First-principles data

Compound  Space group  System  Method  Result
WMoO6  Amm2  +3% (001) biaxial strain  rev-vdW-DF2  longest distance from W to its first shell of neighbours 1.987 Å; strain normal to the (001) plane -3.305 %
W2GeSi3  Imma  -  DFT-PBE  longest distance from W to its first shell of neighbours 2.721 Å
WMoO4  Cmmm  -  DFT-PBE  longest distance from W to its first shell of neighbours 2.040 Å
TiWO5  Amm2  +0.8% uniaxial strain parallel to [010]  DFT (LDA)  longest distance from W to its first shell of neighbours 1.983 Å; mean transverse strain -0.218 %
TaW2  Fmmm  -1.2% uniaxial strain along [001]  DFT-PBEsol  longest distance from W to its first shell of neighbours 2.784 Å; mean transverse strain 0.417 %